Computed values

With r2SCAN meta-GGA, we obtain for a (001)-oriented surface of TiV [P4/nmm, tetragonal] (d_slab = 19.3 Å) a mean NN distance of 2.614 Å, a vertical distance between the film's topmost and bottommost nuclei of 17.43 Å and a smallest interatomic separation of 2.508 Å. Calculations on a (100)-oriented surface of V8Ir [I4/mmm, tetragonal] (d_slab = 13.3 Å) with r2SCAN meta-GGA yield a mean NN distance of 2.506 Å, a vertical distance between the film's topmost and bottommost nuclei of 11.94 Å and a smallest interatomic separation of 2.368 Å. Calculations on a (010)-oriented surface of Au8CuGe2 [C2/m, monoclinic] (d_slab = 16.0 Å) with GGA-PBEsol yield a mean NN distance of 2.672 Å, a vertical distance between the film's topmost and bottommost nuclei of 14.81 Å and a smallest interatomic separation of 2.571 Å. With r2SCAN meta-GGA, we obtain for a (110)-oriented surface of CrMnRuAs [F-43m, cubic] (d_slab = 8.3 Å) a mean NN distance of 2.561 Å, a vertical distance between the film's topmost and bottommost nuclei of 7.088 Å and a smallest interatomic separation of 2.482 Å. Calculations on a (100)-oriented surface of MgSO4 [I-4, tetragonal] (d_slab = 10.4 Å) with HSE06 hybrid DFT yield a mean NN distance of 1.536 Å, a vertical distance between the film's topmost and bottommost nuclei of 9.349 Å and a smallest interatomic separation of 1.410 Å. Calculations on a (010)-oriented surface of Mg2CdZnO4 [Cm, monoclinic] (d_slab = 8.3 Å) with HSE06 hybrid DFT yield a mean NN distance of 1.954 Å, a vertical distance between the film's topmost and bottommost nuclei of 6.994 Å and a smallest interatomic separation of 1.873 Å. Calculations on a film with its surfaces parallel to the (001) planes of NaSbS2 (≈11 Å thick, Na → Li substitution at the outermost Na sites) with GGA-PBEsol yield a mean NN distance of 2.514 Å, a thickness between the outermost atoms of 8.618 Å and a distance from a substituent to the closest unsubstituted atom of the slab of 2.532 Å. With r2SCAN meta-GGA, we obtain for a (100)-oriented surface of TiW8 [I4/mmm, tetragonal] (d_slab = 9.5 Å) a mean NN distance of 2.639 Å, a vertical distance between the film's topmost and bottommost nuclei of 7.910 Å and a smallest interatomic separation of 2.531 Å. With r2SCAN meta-GGA, we obtain for a (110)-oriented surface of Au8Ag3Ga2 [Cmmm, orthorhombic] (d_slab = 7.0 Å) a mean NN distance of 2.633 Å, a vertical distance between the film's topmost and bottommost nuclei of 5.397 Å and a smallest interatomic separation of 2.489 Å. Calculations on a (100)-oriented surface of AgCd2AlO4 [I-42m, tetragonal] (d_slab = 7.6 Å) with HSE06 hybrid DFT yield a mean NN distance of 1.900 Å, a vertical distance between the film's topmost and bottommost nuclei of 7.072 Å and a smallest interatomic separation of 1.725 Å. Calculations on a sheet of PtTeCl2 [P-1] (4 layers) with r2SCAN+rVV10 yield a mean NN distance of 2.459 Å, a thickness between the outermost atoms of 28.60 Å and an average interlayer spacing of 7.389 Å. Calculations on a film with its surfaces parallel to the (11-20) planes of TaTiSi2 (film thickness ~7 Å, {110}-oriented with respect to the parent cubic axes, Ge in place of the outermost Si) with GGA-PBEsol yield a mean NN distance of 2.497 Å, a thickness between the outermost atoms of 6.065 Å and a distance from a substituent to the closest unsubstituted atom of the slab of 2.601 Å. Calculations on a (001)-oriented surface of V4SiSe8 [F-43m, cubic] (d_slab = 5.0 Å) with GGA-PBEsol yield a mean NN distance of 2.358 Å, a vertical distance between the film's topmost and bottommost nuclei of 3.055 Å and a smallest interatomic separation of 2.341 Å. With r2SCAN+D3(BJ), we obtain for a sheet of ScCl [R-3m] (2 layers) a mean NN distance of 2.569 Å, a thickness between the outermost atoms of 14.49 Å and an average interlayer spacing of 8.770 Å. Calculations on a (11-20)-oriented surface of TaWCN [P-6m2, hexagonal] (d_slab = 7.3 Å) with r2SCAN meta-GGA yield a mean NN distance of 2.113 Å, a vertical distance between the film's topmost and bottommost nuclei of 5.780 Å and a smallest interatomic separation of 2.009 Å. Calculations on a (100)-oriented surface of Sc2Au2Zn3 [C2/m, monoclinic] (d_slab = 13.2 Å) with r2SCAN meta-GGA yield a mean NN distance of 2.599 Å, a vertical distance between the film's topmost and bottommost nuclei of 11.22 Å and a smallest interatomic separation of 2.437 Å. With r2SCAN meta-GGA, we obtain for a (110)-oriented surface of MgNbOsGa [F-43m, cubic] (d_slab = 15.5 Å) a mean NN distance of 2.651 Å, a vertical distance between the film's topmost and bottommost nuclei of 14.89 Å and a smallest interatomic separation of 2.539 Å. With HSE06 hybrid DFT, we obtain for a (010)-oriented surface of CoAsS [Pca2_1, orthorhombic] (d_slab = 5.5 Å) a mean NN distance of 2.195 Å, a vertical distance between the film's topmost and bottommost nuclei of 3.959 Å and a smallest interatomic separation of 2.154 Å. With GGA-PBEsol, we obtain for a (010)-oriented surface of monoclinic EuI2 (d_slab = 8.1 Å) a mean NN distance of 3.094 Å, a vertical distance between the film's topmost and bottommost nuclei of 6.517 Å and a smallest interatomic separation of 3.041 Å. With HSE06 hybrid DFT, we obtain for a (11-20)-oriented surface of LaMnSbO6 [P312, trigonal] (d_slab = 7.7 Å) a mean NN distance of 1.913 Å, a vertical distance between the film's topmost and bottommost nuclei of 6.972 Å and a smallest interatomic separation of 1.722 Å. Calculations on a (010)-oriented surface of RuNi5 [Pmmn, orthorhombic] (d_slab = 3.7 Å) with r2SCAN meta-GGA yield a mean NN distance of 2.377 Å, a vertical distance between the film's topmost and bottommost nuclei of 2.330 Å and a smallest interatomic separation of 2.330 Å. With r2SCAN meta-GGA, we obtain for a (110)-oriented surface of V2Rh3 [Immm, orthorhombic] (d_slab = 6.5 Å) a mean NN distance of 2.451 Å, a vertical distance between the film's topmost and bottommost nuclei of 4.360 Å and a smallest interatomic separation of 2.425 Å. With r2SCAN meta-GGA, we obtain for a (001)-oriented surface of Ta3Al2C [P4_132, cubic] (d_slab = 3.5 Å) a mean NN distance of 2.284 Å, a vertical distance between the film's topmost and bottommost nuclei of 2.580 Å and a smallest interatomic separation of 2.058 Å. With GGA-PBEsol, we obtain for a film with its surfaces parallel to the (100) planes of CaFeNiAs2 (≈8 Å thick, As → P substitution at the outermost As sites) a mean NN distance of 2.353 Å, a thickness between the outermost atoms of 6.554 Å and a distance from a substituent to the closest unsubstituted atom of the slab of 2.103 Å.